Calculated properties

pristine Ag(111), band of the antisymmetric deformation of CH3 bonded to Si (mixed with the antisymmetric deformation of CH3 bonded to N; 6 modes per cell) at the reacting site after the step SiMe3(NMe2) → SiMe3* + NMe2*, 1.2 nm² per periodic cell by r2SCAN+rVV10 (remark: not checked against measurements; the product may have lower forms) -> out-of-plane IR intensity per cell 3.3 km/mol
monoclinic HfO₂(1̄11) hydroxylated to 2.3 terminal OH/nm² and 2.3 bridging OH/nm², reaction O-H* + SiBr4 → O-SiBr3* + HBr (first ligand exchange), A_cell = 1.31 nm² by transition-state theory on HSE06-D3(BJ)//r2SCAN+rVV10 (remark: r2SCAN+rVV10 missed its lab check on barriers; a higher saddle may lie on the way; a lower path may exist) -> log10 k for the surface reaction of the adsorbed reactant (k in s⁻¹, 100 °C) -7.0, log10 k for the surface reaction of the adsorbed reactant (k in s⁻¹, 200 °C) -2.7, log10 k for the surface reaction of the adsorbed reactant (k in s⁻¹, 300 °C) 0.2, log10 k for the surface reaction of the adsorbed reactant (k in s⁻¹, 400 °C) 2.1
GaN (0001) surface, 2×2, Ga adatoms, otherwise adsorbate-free, reaction AsH3(g) → AsH2* + H* (dissociative adsorption; AsH2 goes to the Ga rest atom and H to the Ga adatom) at an adatom and the nearest rest atom (bare Ga and bare Ga), in-plane supercell area 1.05 nm² by rev-vdW-DF2//r2SCAN+rVV10 (remark: not checked against measurements) -> binding energy before reaction (negative if bound) -0.85 eV, reaction energy from separated reactants to product -1.60 eV
α-Al2O3 [R-3c], Si on Al's site next to Zr on Al's site, in its lowest form at each charge by DD-r2SCAN (remark: not checked against measurements) -> lowest eigenvalue of the elastic dipole tensor in charge state -2, with the Fermi level at the VBM (positive for lattice expansion) 16.8 eV, intermediate principal value of the elastic dipole tensor (positive = expansive) for charge state -2, Fermi level at the VBM 60.9 eV, maximum eigenvalue of the elastic dipole tensor Pij for q = -2 and EF = E_VBM (positive = expansive) 60.9 eV
substitutional Zn on the Sn site adjacent to a S vacancy in freestanding single-layer 1T-SnS₂ by dielectric-dependent range-separated hybrid r2SCAN (remark: the same atoms are lower as another defect; one charge is never the lowest in HSE06 (negative U); an unsure charge correction; such values missed their lab check) -> (+/2+) defect level above the top of the valence band 1.23 eV, (+/2+) defect level below the bottom of the conduction band 2.35 eV, defect level ε(+2/+1) with respect to the vacuum level -6.80 eV
β-Si₃N₄(0001) terminated with 6.0 NH₂/nm² and 6.0 NH/nm², etch step (*N)2(*NH)SiF + HF(g) → (*N)2SiF2···*NH2 (HF adding across the Si-N back bond (to *NH), with a neighbouring group of the surface as the proton's relay), 1.50 nm² slab cell by transition-state theory on ωB97M-V//r2SCAN+rVV10 with a CCSD(T) cluster correction (remark: r2SCAN+rVV10 missed its lab check on barriers; a higher saddle may lie on the way; other bonds change too) -> log10 of the rate per vacant site in s⁻¹ for barrier crossing from the gas phase, 1 Torr and 250 °C -6.5, log10 of the rate per vacant site in s⁻¹ for barrier crossing from the gas phase, 1 Torr and 600 °C -3.2, log10 k (k in s⁻¹) at 25 °C, starting from the adsorbed state -13.0, log10 k (k in s⁻¹) at 250 °C, starting from the adsorbed state -2.3, log10 k (k in s⁻¹) at 600 °C, starting from the adsorbed state 3.4
a-InGaZnO₄, O atom (neighbours Ga at 1.81 Å (which has 4 O), Zn at 1.97 Å (5 O), In at 2.12 Å (4 O); 3.86 Å from the defect) at interstitial H (charge -1; as H on metal; nearest metals In at 1.8 Å, In at 2.2 Å, Zn at 2.4 Å, Ga at 3.1 Å and Ga at 3.3 Å) by LAK on r2SCAN geometries (remark: such values missed their lab check; a learned potential made the glass; usually not the lowest form at this charge; includes a lasting rearrangement of the glass) -> ¹⁷O quadrupolar coupling constant C_Q 5.16 MHz, quadrupolar asymmetry parameter ηQ 0.40
initially clean Al(111) with 10.9 O atoms added per nm², recoil ejection of O from the surface, O recoil perpendicular to and away from the surface, site 0.02 Å below the outermost atom, 3 O–Al surface bonds, cell area 0.83 nm², 0 K by RPBE on r2SCAN geometries (remark: the same calculation in r2SCAN missed its lab check on differences between elements' cohesive energies) -> frozen-geometry removal energy E_rem of neutral O 7.72 eV
gaseous Sr(allyl), name: (allyl)strontium by binary-encounter-Bethe (BEB) theory on G0W0 levels//ωB97X-D3(BJ) (remark: not checked against measurements) -> total ionisation cross section σ_ion for 8 eV electrons 2.39 Å², total ionisation cross section σ_ion for 10 eV electrons 4.03 Å², total ionisation cross section σ_ion for 12 eV electrons 5.32 Å², total ionisation cross section σ_ion for 15 eV electrons 7.20 Å², total ionisation cross section σ_ion for 20 eV electrons 9.81 Å², total ionisation cross section σ_ion for 30 eV electrons 12.7 Å²
4H-silicon carbide [P6₃mc, No. 186], (C_Si–Al_Si) defect complex, lowest-energy structure taken separately for each charge by DFT-HSE06 (remark: not checked against measurements) -> Fermi level above EV at which the stable charge state changes between 0 and -1, for a hydrostatic volume change of -1.5% 0.441 eV, Fermi level above EV at which the stable charge state changes between 0 and -1, for a hydrostatic volume change of +1.5% 0.442 eV, ε(0/-1) − E_VBM at -2% biaxial (001) strain 0.415 eV, ε(0/-1) − E_VBM at +2% biaxial (001) strain 0.336 eV, (0/-1) charge transition level above the VBM at -1% strain under uniaxial stress along [100], most favorable defect orientation 0.413 eV, (0/-1) charge transition level above the VBM at +1% strain under uniaxial stress along [100], most favorable defect orientation 0.403 eV
non-crystalline In-Zn oxide of metal composition In:Zn = 5:1, O atom (bonded to 4 In at 2.07 to 2.36 Å) (the lower in coupling of 2 such), quenched, defect-free, sample ID 3 by HSE06 on r2SCAN geometries (remark: such values missed their lab check; a learned potential made the glass) -> ¹⁷O quadrupolar coupling constant C_Q 2.22 MHz
monoclinic ZrO2 [P21/c], Al on Zr's site next to Ga on Zr's site, charge -1, spin 1/2, about C1 symmetry, nucleus: O with 1 Al at 1.94 Å and 1 Zr at 2.23 Å, with the most spin by DD-PBE0 on HSE06 geometries (remark: this charge is never the stable one) -> isotropic ¹⁷O hyperfine constant A_iso -43.0 MHz, ¹⁷O anisotropic HFCC A_aniso (A∥ = A_iso + 2A_aniso) -120 MHz, ¹⁷O quadrupolar coupling constant CQ -13.5 MHz, N↑ − N↓ in the atom's Voronoi cell 0.793 electrons
amorphous In-Zn oxide (In:Zn = 1:5), O atom (bonded to 4 Zn; 3.29 Å from the defect) at interstitial H (charge +1; as a hydroxyl; nearest metals Zn at 2.4 Å, Zn at 2.5 Å, Zn at 2.5 Å, Zn at 2.6 Å and Zn at 2.6 Å) by DFT-r2SCAN (remark: not checked against measurements; a learned potential made the glass; includes a lasting rearrangement of the glass; without the cell's charged background, about 0.2 eV higher per unit of positive charge; with the core hole its sign may differ) -> initial-state contribution to the O 1s binding energy shift from the average over O atoms in the defect-free film -0.51 eV, ΔEB(O 1s, initial state) with respect to the same site in the defect-free cell -0.19 eV
antipolar o-Hf₀.₂₅Zr₀.₇₅O₂ (Pbca) with 3.12% Ca cation substitution compensated by 1.56% vacancies on the O sublattice, stress-free, Zr₂₄Hf₇CaO₆₃ SQS supercell, one configuration by DFT (LDA) (remark: not checked against measurements) -> shortest pseudocubic lattice parameter 4.982 Å, middle pseudocubic lattice parameter 5.045 Å, largest of the three pseudocubic cell lengths 5.206 Å
a bilayer of GaSe-type Ga2SSe (Se-Ga-Ga-S from the bottom) on PtSe2 in AbC CaaC stacking, sites lettered from the bottom, anions in capitals, strained to a common lattice by optB86b-vdW (remark: not checked against measurements; sensitive to the choice of valence shells) -> energy relative to AbC AbbA stacking 76.59 meV per unit cell, interlayer distance between facing atomic planes 3.766 Å
the intermediate in the aqueous cleavage of the Si-C bond of Si(OH)-CH2 at a corner of the cage Si4(CH2)6, whose other corners bear H (a cluster model of SiC) by acid hydrolysis with H3O⁺, 3 further explicit waters, etchant at 1 mol/L, dissociative path; at this point: with the bond broken and nothing in its place by B3LYP-D4/C-PCM -> Si(central)–C(leaving) bond length 4.332 Å
acac⁺ (rearranged) + Pd(NH₂) + 2 e⁻ dissociative-ionization channel of e⁻ + Pd(NH₂)(acac) in the gas phase, acac: acetylacetonato by r2SCAN-D4//ωB97X-D3(BJ) (remark: not checked against measurements) -> reaction threshold energy from thermochemistry at 0 K 11.62 eV
zirconium nitride [Fm3̄m, No. 225], He bound to the N vacancy by r2SCAN+rVV10 on rescaled r2SCAN geometries (remark: not checked against measurements) -> log₁₀ cv for 50% He trapping at 100 °C (cv in vacancies per host atom) -12.5, log₁₀ cv for 50% He trapping at 400 °C (cv in vacancies per host atom) -7.5, log₁₀ cv for 50% He trapping at 800 °C (cv in vacancies per host atom) -5.1
gas-phase dissociative electron attachment e⁻ + Co(vtms)(CO)2(NO) → Co(vtms)(CO)2⁻ + NO, vtms: vinyltrimethylsilane by ωB97M-V//ωB97X-D3(BJ) (remark: not checked against measurements; the double hybrid and the other functionals disagree; spin-contaminated) -> reaction threshold energy from thermochemistry at 0 K -0.21 eV
conversion of adsorbed CHC and adsorbed oxygen into adsorbed C2 and adsorbed OH on Rh(100) by optB88-vdW//rev-vdW-DF2 (remark: not checked against measurements) -> surface reaction energy ΔE, each adsorbate in its own cell 0.76 eV
amorphous HfSiO4, reaction Hf-O + HBr → Hf-Br + H-O of one molecule with one Hf-O bond, at one 2.01 Å bond picked for a low transition state, with the attacked Hf bonded to 6 O, and the leaving O to 1 Si and 1 Hf at an angle of 103° to the bond by r2SCAN on r2SCAN+rVV10 geometries (remark: the same calculation in r2SCAN+rVV10 missed its lab check on reaction energies; a learned potential made the glass; other bonds change too; the search is unsure in glasses with a metal; the molecule falls apart with no barrier; the attacked bond doesn't fully break) -> reaction energy ΔE referenced to the isolated molecule and the bare glass, negative if favorable -0.40 eV
reaction AlH2(N(CH3)2)* → AlH(N(CH3)2)* + H* on Al/Cu-terminated θ-CuAl2(101) by rev-vdW-DF2 -> transition-state Al–H bond length for the bond being broken 1.96 Å, imaginary frequency of the transition state (magnitude, rigid slab) 232 cm⁻¹, net Bader charge of the adsorbate at the transition state -0.48 e, ZPE correction to the forward barrier -0.06 eV
a-In–Ga–Zn–O with cation ratio In:Ga:Zn = 1:3:2, Ga atom (bonded to 4 O; 3.52 Å from the defect) at interstitial H (charge -1; as H on metal; nearest metals Ga at 1.8 Å, Zn at 1.8 Å, Zn at 2.8 Å, In at 2.9 Å and Ga at 3.1 Å) by LAK on r2SCAN geometries (remark: such values missed their lab check; a learned potential made the glass; usually not the lowest form at this charge) -> ⁷¹Ga quadrupole coupling C_Q (eQV_zz/h) -13.3 MHz
6-cation-layer rutile (P42/mnm) TiO₂(110) slab in vacuum, 2×1 cell, bare, 1 Ca on Ti sites and 1 O vacancy per 38 Å² cell, dopants in the middle layers by one-shot HSE06 on r2SCAN+rVV10 orbitals and geometries (remark: not checked against measurements) -> solution energy (taking up rock-salt CaO and giving off rutile TiO2) 1.416 eV per Ca